Simulation summary

Within r2SCAN+rVV10 shifted to the HSE06 gap, TlTcH₂Cl₈ in C2/m, no. 12 is found to have a refractive index n in the crystallographic c direction at λ = 589 nm of 2.39, a n (E ∥ b, λ = 589 nm) of 2.17 and a refractive index at 589 nm normal to the bc plane of 2.25.

Within r2SCAN shifted to the HSE06 gap, La₂BiInO₇ in Imma, no. 74 is found to have a refractive index for 589 nm light polarised parallel to the a-axis of 2.27, a n (E ∥ b, λ = 589 nm) of 2.19 and a refractive index n in the crystallographic c direction at λ = 589 nm of 2.20.

SrMo₂O₂(P₂O₇)₂ in P2₁/c, no. 14 was studied in r2SCAN+U shifted to the HSE06 gap, where its principal refractive index at 589 nm (axis inclined 20° to c) equals 1.80, its n (E ∥ b, λ = 589 nm) equals 1.85 and its index of refraction at 589 nm along a principal axis tilted 20° from a equals 1.95.

PrIn₂Cl₅ in Pnma, no. 62 was studied in r2SCAN+rVV10 shifted to the HSE06 gap, where its refractive index for 589 nm light polarised parallel to the a-axis equals 2.21, its n (E ∥ b, λ = 589 nm) equals 2.23 and its refractive index n in the crystallographic c direction at λ = 589 nm equals 2.19.

Tl₂TiCl₅ in Pmmm, no. 47 was studied in r2SCAN+U+rVV10 shifted to the HSE06 gap, where its refractive index for 589 nm light polarised parallel to the a-axis equals 2.01, its n (E ∥ b, λ = 589 nm) equals 2.00 and its refractive index n in the crystallographic c direction at λ = 589 nm equals 1.99.

Li2CaH4 in I41/amd was studied in r2SCAN shifted to the HSE06 gap, where its n(E ⊥ c) at 589 nm equals 1.96 and its refractive index n in the crystallographic c direction at λ = 589 nm equals 1.89.

Within r2SCAN shifted to the HSE06 gap, Ra₂PuO₂(PO₄)₂ in C2/m, no. 12 is found to have a refractive index nearly perpendicular to (100) at a wavelength of 589 nm of 1.77, a n (E ∥ b, λ = 589 nm) of 1.79 and a principal refractive index at 589 nm (axis inclined 5° to c) of 1.85.

Within r2SCAN+U shifted to the HSE06 gap, RaFe2(PO4)2 in P-1 is found to have a refractive index (589 nm, nearly ⊥ ab plane) of 1.77, an index of refraction at 589 nm along a principal axis tilted 37° from a of 1.79 and an index of refraction at 8° to the b-axis for a wavelength of 589 nm of 1.80.

CaSeO₃ in P2₁, no. 4 was studied in r2SCAN shifted to the HSE06 gap, where its index of refraction at 589 nm along a principal axis tilted 35° from a equals 1.69, its principal refractive index at 589 nm (axis inclined 15° to c) equals 1.74 and its n (E ∥ b, λ = 589 nm) equals 1.78.

Ba₇Ti₂Nb₄O₂₁ in R3̄m, no. 166 was studied in r2SCAN shifted to the HSE06 gap, where its n(E ⊥ c) at 589 nm equals 2.25 and its refractive index n in the crystallographic c direction at λ = 589 nm equals 2.14.

Within r2SCAN shifted to the HSE06 gap, Cs₃As₂F₉ in P3̄m1, no. 164 is found to have a n(E ⊥ c) at 589 nm of 1.62 and a refractive index n in the crystallographic c direction at λ = 589 nm of 1.57.

Within r2SCAN shifted to the HSE06 gap, Rb2PO3 in C2/m is found to have an index of refraction at 589 nm along a principal axis tilted 6° from a of 1.58, a n (E ∥ b, λ = 589 nm) of 1.59 and a refractive index (589 nm, nearly ⊥ ab plane) of 1.60.

Within r2SCAN+rVV10 shifted to the HSE06 gap, NaTaBr₆ in R3̄, no. 148 is found to have a n(E ⊥ c) at 589 nm of 2.37 and a refractive index n in the crystallographic c direction at λ = 589 nm of 2.41.

Within r2SCAN+U shifted to the HSE06 gap, LaCeBr5 in P21/m is found to have a n (E ∥ b, λ = 589 nm) of 1.20, a principal refractive index at 589 nm (axis inclined 28° to c) of 2.05 and an index of refraction at 589 nm along a principal axis tilted 27° from a of 2.48.

Within r2SCAN shifted to the HSE06 gap, BaTe2O6 in Cmcm is found to have a refractive index for 589 nm light polarised parallel to the a-axis of 2.10, a n (E ∥ b, λ = 589 nm) of 1.99 and a refractive index n in the crystallographic c direction at λ = 589 nm of 2.07.

Within r2SCAN+rVV10 shifted to the HSE06 gap, ZnSbI in Cmcm, no. 63 is found to have a refractive index for 589 nm light polarised parallel to the a-axis of 3.13, a n (E ∥ b, λ = 589 nm) of 2.90 and a refractive index n in the crystallographic c direction at λ = 589 nm of 3.04.

Sr₂CoTeO₆ in P1̄, no. 2 was studied in r2SCAN+U shifted to the HSE06 gap, where its principal refractive index at 589 nm (axis inclined 30° to c) equals 1.98, its index of refraction at 50° to the b-axis for a wavelength of 589 nm equals 1.99 and its index of refraction at 589 nm along a principal axis tilted 56° from a equals 2.00.

Within r2SCAN+U+rVV10 shifted to the HSE06 gap, Fr2MoOCl5 in I4mm is found to have a n(E ⊥ c) at 589 nm of 1.90 and a refractive index n in the crystallographic c direction at λ = 589 nm of 1.93.

Li₄ICl₃ in Pmn2₁, no. 31 was studied in r2SCAN shifted to the HSE06 gap, where its refractive index for 589 nm light polarised parallel to the a-axis equals 1.68, its n (E ∥ b, λ = 589 nm) equals 1.69 and its refractive index n in the crystallographic c direction at λ = 589 nm equals 1.70.

Ba2MnCrO6 in C2/m was studied in r2SCAN+U shifted to the HSE06 gap, where its refractive index nearly perpendicular to (100) at a wavelength of 589 nm equals 2.09, its n (E ∥ b, λ = 589 nm) equals 2.16 and its principal refractive index at 589 nm (axis inclined 8° to c) equals 2.41.

Within r2SCAN shifted to the HSE06 gap, Cs₃NaPb₄ in Cmcm, no. 63 is found to have a refractive index for 589 nm light polarised parallel to the a-axis of 3.35, a n (E ∥ b, λ = 589 nm) of 4.29 and a refractive index n in the crystallographic c direction at λ = 589 nm of 3.65.

Within r2SCAN+U shifted to the HSE06 gap, Li₃V₅O₈ in C2/m, no. 12 is found to have a n (E ∥ b, λ = 589 nm) of 0.95, a principal refractive index at 589 nm (axis inclined 54° to c) of 0.98 and an index of refraction at 589 nm along a principal axis tilted 19° from a of 2.35.

Sr₂YWO₆ in C2/m, no. 12 was studied in r2SCAN+U shifted to the HSE06 gap, where its index of refraction at 589 nm along a principal axis tilted 11° from a equals 2.15, its index of refraction at 17° to the b-axis for a wavelength of 589 nm equals 2.20 and its principal refractive index at 589 nm (axis inclined 31° to c) equals 2.22.

Within r2SCAN+rVV10 shifted to the HSE06 gap, anti-Ruddlesden-Popper Sr₄P₂O in I4/mmm, no. 139 is found to have a n(E ⊥ c) at 589 nm of 3.01 and a refractive index n in the crystallographic c direction at λ = 589 nm of 2.71.